When Na3VO4 (phase not stated) is measured, the formation enthalpy is -420 kcal/mol (298 K). Calculations on the sodium vanadium oxide Na3VO4 (I-42m) with r2SCAN meta-GGA yield a formation energy of -2.29 eV per atom.